Q: What does r²SCAN+U give for δ-Mn2GeO4?
A: The largest atomic magnetic moment is 4.19 Bohr magnetons, the Js is 0.00 T and the energy of the lowest non-ferromagnetic order relative to the ferromagnetic state is -75 meV per magnetic atom.

In experiments on PbSe (phase not stated), the band gap is 0.27 eV (300 K, direct, at L point).
Task: estimate the HSE06 result for PbSe (R-3c, rhombohedral).
Answer: calculated VBM–CBM gap 1.56 eV

Q: What does r²SCAN+rVV10 give for Zr2FeP2 (P21/m, monoclinic)?
A: The cell volume per atom is 16.4 Å^3/atom.

Task: estimate the PBE result for Nd2MgSiO6 (P21/c, monoclinic) (remark: 4f moments left out).
Answer: magnetic moment 0.00 μB/atom

Task: estimate the r²SCAN+U result for CdMnOF2 (Cc, monoclinic).
Answer: cell volume per atom 13.4 Å^3/atom

Q: What does r²SCAN+rVV10 give for Hf5Sn2Se12 (C2/m, monoclinic)?
A: The cell volume per atom is 27.8 Å^3/atom.

Task: estimate the r²SCAN result for USi2B2 (I4/mmm, tetragonal).
Answer: largest atomic magnetic moment 2.21 Bohr magnetons, Js 0.50 T, magnitude of the spin polarization at the Fermi level 45 % and energy of the lowest non-ferromagnetic order relative to the ferromagnetic state 63 meV per magnetic atom

Task: estimate the r²SCAN result for Fe3Ni5Si6B2 (P1, triclinic).
Answer: density 6.66 g/cm^3, decomposition energy ΔEd (compound minus competing phases) 131 meV per atom, energy of cohesion 5.12 eV per atom and density of states at the Fermi level 0.12 per eV per atom

Task: estimate the r²SCAN result for LiFeNiGe (F-43m, cubic).
Answer: cell volume per atom 11.9 Å^3/atom

Q: What does r²SCAN give for La4Mg2PdZn3 (Immm, orthorhombic)?
A: The cell volume per atom is 26.4 Å^3/atom.

Q: What does PBE give for Ti2SiTe2 (R-3m, rhombohedral)?
A: The density is 5.47 g/cm^3, the decomposition energy ΔEd (compound minus competing phases) is 125 meV per atom, the energy of cohesion is 4.60 eV per atom and the density of states at the Fermi level is 0.44 per eV per atom.

Q: What does HSE06 give for RbAlSiS4 (I-4, tetragonal)?
A: The calculated minimum vertical gap between the valence and conduction bands is 4.83 eV.

Task: estimate the HSE06 result for CaAg2O2 (P41212, tetragonal).
Answer: cell volume per atom 17.5 Å^3/atom

Q: What does r²SCAN give for Mn2Ir4P (I4/mmm, tetragonal)?
A: The cell volume per atom is 14.0 Å^3/atom.

Q: What does PBE give for Ta5Cu4Si4 (I4/m)?
A: The ΔHf is -0.45 eV per atom.

Q: What does r²SCAN give for La5Ni8Cu4 (I-4m2, tetragonal)?
A: The cell volume per atom is 17.1 Å^3/atom.

Q: What does r²SCAN give for Ba3Si2B6O16 (P-1, triclinic)?
A: The ΔHf is -2.97 eV per atom.

Q: What does r²SCAN give for Ba3Fe2O8 (C2/m, monoclinic)?
A: The cell volume per atom is 15.5 Å^3/atom.

Task: estimate the r²SCAN result for NaCuVS3 (Pnma, orthorhombic).
Answer: density 3.32 g/cm^3, decomposition energy ΔEd (compound minus competing phases) 43 meV per atom and energy of cohesion 4.08 eV per atom

Task: estimate the r²SCAN+rVV10 result for TiPtSi (F-43m, cubic).
Answer: incompressibility 184 GPa

Q: What does r²SCAN give for KIOF4 (P1, triclinic)?
A: The cell volume per atom is 19.1 Å^3/atom.

Task: estimate the r²SCAN+rVV10 result for RbMgNbO4 (P21/m, monoclinic).
Answer: incompressibility 75 GPa

Task: estimate the HSEsol result for K3SbSe4 (R3c).
Answer: calculated VBM–CBM gap 2.48 eV

Task: estimate the HSE06 result for K4BaO3 (Imm2, orthorhombic).
Answer: cell volume per atom 24.0 Å^3/atom

Task: estimate the r²SCAN+rVV10 result for Cd2Mn5Fe2S10 (P1).
Answer: density 3.74 g/cm^3 and energy of cohesion 4.05 eV per atom

Task: estimate the r²SCAN result for MnCrO4 (P21/c, monoclinic) (transition: Curie).
Answer: energy cost of spin disorder 4 meV per spin, fraction of the local moment magnitude retained in the spin-disordered state 96 % and pressure change ΔP induced by magnetic disorder -0.9 GPa

Q: What does an optimally tuned hybrid give for KPF6 (R-3, rhombohedral)?
A: The calculated VBM–CBM gap is 14.43 eV.

When CrF2 (P21/c) is measured, the formation enthalpy is -778 kJ/mol (298 K).
Q: What does r²SCAN+U+rVV10 give for CrF2 (Pbca, orthorhombic)?
A: The ΔHf is -2.69 eV per atom.

As measured, TaB2 (P6/mmm) has a band gap of 0 eV (metallic, no gap).
Q: What does r²SCAN give for TaB2 (P63/mmc)?
A: The calculated VBM–CBM gap is 0.00 eV.

Q: What does r²SCAN give for NaYMgF6 (P3, trigonal)?
A: The density is 4.13 g/cm^3, the decomposition energy ΔEd (compound minus competing phases) is 65 meV per atom and the energy of cohesion is 5.24 eV per atom.

Experiment gives Tc (P63/mmc) a work function of 4.58 eV (polycrystal).
Task: estimate the r²SCAN result for the (10-10) surface of hcp Tc (P63/mmc).
Answer: E_vac − EF 4.48 eV

Task: estimate the PBE result for CaYON (P21/c, monoclinic).
Answer: ΔHf -2.25 eV per atom